DFT results

[r2SCAN molecular dynamics] ML MoS2:F (F in place of S, 8.6 per nm²), recoil ejection of MoF from the surface, outward-normal kick to the whole MoF group incl. shared ligands, 3 Mo-S, 2 Mo-F and 2 F-Mo bonds to the surface, Mo 1.90 Å below the highest atom, 1.40 nm² cell, 0 K, one trajectory, 10.65 eV recoil, departing fragment = kicked atoms plus ligands that stayed on them, minus any that broke away: restoring force on the departing fragment at 14.28 fs = 8.59 eV/Å, restoring force on the departing fragment at 31.21 fs = 2.21 eV/Å, restoring force on the departing fragment at 50.66 fs = 0.30 eV/Å, restoring force on the departing fragment at 69.76 fs = 0.61 eV/Å, restoring force on the departing fragment at 89.37 fs = 1.33 eV/Å, restoring force on the departing fragment at 112.15 fs = 1.41 eV/Å
[HISS] anatase titanium dioxide, cobalt atom occupying a titanium lattice site, N↑ − N↓ equivalent to 1 μB at q = 0 and 2 μB at q = -1, higher-lying local minimum at q = -1 (remark: the same atoms are lower as another defect; a lower electronic state was found; such values missed their lab check): PL FWHM (0 K, electron capture, initial charge 0) = 0.60 eV
[RPBE//rev-vdW-DF2] reaction Al(Me-amd)I* → AlI* + Me-amd* on Al/Cu-terminated η2-CuAl(001) (axes b < c < a), Me-amd: N,N'-dimethylacetamidinate (remark: this method puts whole depositions too far uphill): reaction energy at infinite separation of the adsorbed species = 0.07 eV
[DFT-HSE06] diamond cubic Si [Fd-3m], Au on Si's site next to Sn on Si's site, charge 0, spin 1/2, about Cs symmetry, nucleus: Si with 4 Si at 2.32 to 2.36 Å, 4.7 Å from the atom with the most spin, mean of 2 alike (remark: the isotropic part lacks core polarization): Fermi-contact hyperfine coupling a for silicon-29 = -14.0 MHz, ²⁹Si anisotropic hyperfine parameter b (with A∥ = a + 2b) = -2.80 MHz